{"compound": "β-Si3N4(0001) surface with 6.0 NH2/nm² and 6.0 NH/nm²", "system": "reaction N-H* + WCl5 → N-WCl4* + HCl (first ligand exchange), 1.50 nm² cell", "method": "RPBE//r²SCAN+rVV10", "remark": "not checked against measurements; other bonds change too", "reaction energy (from the separated reactants to the separated products) [eV]": -0.67}
{"compound": "the reaction (Cp)* → CHCHCHCHCH* on Mo(110)", "method": "r²SCAN+rVV10//rev-vdW-DF2", "remark": "not checked against measurements", "reaction energy (each species adsorbed separately) [eV]": -0.61}
{"compound": "cyclo[C(CH(CH3)2)CH(O)CHC(CH2)CHCH](ads) + O(ads) → cyclo[C(C(CH3)2)CH(O)CHC(CH2)CHCH](ads) + OH(ads) on Ru(0001)", "method": "r²SCAN+rVV10//rev-vdW-DF2", "remark": "not checked against measurements", "reaction energy (each species adsorbed separately) [eV]": 0.71}
{"compound": "hydroxylated α-cristobalite SiO2(101) (single silanols, 4.9 OH/nm²)", "system": "reaction O-AlCl2* + OH → O-AlCl(OH)* + Cl (ligand's substitution by a radical; following O-H* + AlCl3 → O-AlCl2* + HCl; the grafted Al is bonded to one O and one OH of the surface), 1.63 nm² cell", "method": "RPBE//r²SCAN+rVV10", "remark": "not checked against measurements", "reaction energy (from the separated reactants to the separated products) [eV]": -0.64, "reaction energy (from the separated reactants to the adsorbed products, before desorption) [eV]": -0.77, "desorption energy of the gaseous product [eV]": 0.13}
{"compound": "the reaction C2* → 2 C* on Si-terminated MnP-type RhSi(011) (axes b < a < c)", "method": "optB88-vdW//rev-vdW-DF2", "remark": "not checked against measurements", "reaction energy (each species adsorbed separately) [eV]": 1.32}
{"compound": "otherwise bare Si(001)-2×1 with a single-atomic-layer Ge termination", "system": "reaction C2H5* → H* + C2H4(g) (β-hydride elimination; the group's β H atom goes to a surface Ge atom that is two bonds from its site) at the two atoms of one dimer (Ge-C2H5 and Ge-H), 2.36 nm² cell", "method": "RPBE//r²SCAN+rVV10", "remark": "not checked against measurements; a state with two lone dangling bonds may have a lower, spin-polarized form; its electronic state is in doubt", "reaction energy (to the separated products) [eV]": 1.55, "desorption energy of the gaseous product [eV]": 0.20}
{"compound": "SiBr3CH3(ads) → SiBr3(ads) + CH3(ads) on Si-terminated t-WSi2(112)", "method": "r²SCAN+rVV10//rev-vdW-DF2", "remark": "not checked against measurements", "reaction energy (each species adsorbed separately) [eV]": -1.41}
{"compound": "surface reaction CHC* → C2* + H* on the Ni-terminated δ-Ni2Si(100) surface (axes b < a < c)", "method": "RPBE//rev-vdW-DF2", "remark": "not checked against measurements", "reaction energy (each species adsorbed separately) [eV]": 0.39}
{"compound": "*CH2NH2 → *CH2 + *NH2 on the Si-terminated (110) facet of Mo3Si", "method": "RPBE//rev-vdW-DF2", "remark": "not checked against measurements", "reaction energy (each species adsorbed separately) [eV]": -0.15}
{"compound": "the reaction Ti(CH3)Cp2* → Ti(CH3)(Cp)* + (Cp)* on Al-terminated Al3Ti(110)", "method": "optB88-vdW//rev-vdW-DF2", "remark": "this method puts whole depositions too far uphill", "reaction energy (each species adsorbed separately) [eV]": -0.05}
{"compound": "decomposition of an adsorbed C6 chain to adsorbed CCCCC and a carbon adatom on the (211) surface of iridium", "system": "chain-C6: a chain of bare carbon atoms", "method": "rev-vdW-DF2", "remark": "not checked against measurements", "reaction energy (each species adsorbed separately) [eV]": -0.33}
{"compound": "elementary step HCO* + * → CH* + O* on Rh(211)", "method": "rev-vdW-DF2", "remark": "not checked against measurements", "reaction energy (each species adsorbed separately) [eV]": -0.38}
{"compound": "Si32P4O74 model of phosphosilicate glass with one phosphorus atom per eight silicon atoms", "system": "reaction P-O + HF → P-F + H-O of one molecule with one P-O bond, at one 1.59 Å bond picked for a low product, with the attacked P bonded to 4 O, and the leaving O to 2 P at an angle of 132° to the bond", "method": "PBE0-D3(BJ) on r²SCAN+rVV10 geometries", "remark": "the same calculation in r2SCAN+rVV10 missed its lab check on reaction energies; the glass is a bond-switching model", "reaction energy (from the free gas and the empty glass, negative if favourable) [eV]": -0.57}
{"compound": "reaction of adsorbed TiCl2 with adsorbed H to form adsorbed TiCl and HCl on the Si-terminated (210) surface of TiSi (lattice constants b < c < a)", "method": "RPBE//rev-vdW-DF2", "remark": "this method puts whole depositions too far uphill", "reaction energy (each species adsorbed separately) [eV]": 2.14}
{"compound": "the reaction Al(N(CH3)2)(acac)* → Al(acac)* + N(CH3)2* on Al-terminated θ-CuAl2(001)", "system": "acac: acetylacetonate", "method": "optB88-vdW//rev-vdW-DF2", "remark": "this method puts whole depositions too far uphill; the surface itself rearranges", "reaction energy (each species adsorbed separately) [eV]": 0.67}
{"compound": "the reaction AlH(CH3)2* → Al(CH3)2* + H* on Al-terminated RuAl(100)", "method": "rev-vdW-DF2", "remark": "this method puts whole depositions too far uphill", "reaction energy (each species adsorbed separately) [eV]": 0.85}